Simulation summary

compound & symmetry & system & method & surface energy [J/m²] \\
\hline
MgInAlO$_{4}$ & R3m & (11-20)-oriented surface, 8.2 Å thin film & MACE-MPA-0+D3(BJ) (machine-learned potential) & 1.42 \\